Simulation summary

Ba2Mg3Si4 [C2/m]
functional: r²SCAN
remark: may be too low, without LO-TO splitting
highest phonon frequency: 398 cm-1

Al3LaO7Sr [Cmm2]
functional: r²SCAN
highest phonon frequency: 960 cm-1
highest longitudinal phonon frequency at gamma: 960 cm-1
mean phonon frequency: 410 cm-1
Debye temperature of the mean phonon frequency: 786 K
widest phonon gap: 61 cm-1
zero point energy: 76.2 meV/atom

MgO4RhSc [Imma]
functional: r²SCAN
highest phonon frequency: 688 cm-1
highest longitudinal phonon frequency at gamma: 688 cm-1
mean phonon frequency: 388 cm-1
Debye temperature of the mean phonon frequency: 744 K
widest phonon gap: 15 cm-1
zero point energy: 72.2 meV/atom

Rb2(H3PO4)(SeO4) [Pc]
functional: r²SCAN
highest phonon frequency: 2778 cm-1
highest longitudinal phonon frequency at gamma: 2778 cm-1
mean phonon frequency: 624 cm-1
Debye temperature of the mean phonon frequency: 1197 K
widest phonon gap: 1069 cm-1
zero point energy: 116.1 meV/atom

In2(N2H6)F8·2H2O [P-1]
functional: r2SCAN+rVV10
highest phonon frequency: 3333 cm-1
highest longitudinal phonon frequency at gamma: 3333 cm-1
mean phonon frequency: 927 cm-1
Debye temperature of the mean phonon frequency: 1779 K
widest phonon gap: 1070 cm-1
zero point energy: 172.5 meV/atom

In2IrO6 [P4_2/mnm]
functional: r²SCAN
remark: may be too low, without LO-TO splitting
highest phonon frequency: 757 cm-1

AgF8Ni2Zn [C2/m]
functional: r2SCAN+U
highest phonon frequency: 548 cm-1
highest longitudinal phonon frequency at gamma: 548 cm-1
mean phonon frequency: 258 cm-1
Debye temperature of the mean phonon frequency: 496 K
widest phonon gap: 0 cm-1
zero point energy: 48.1 meV/atom

CeO4Sr2 [Pbam]
functional: r²SCAN
highest phonon frequency: 565 cm-1
mean phonon frequency: 257 cm-1
Debye temperature of the mean phonon frequency: 493 K
widest phonon gap: 0 cm-1
zero point energy: 47.8 meV/atom
isochoric specific heat at 298 K: 0.397 J/(g K)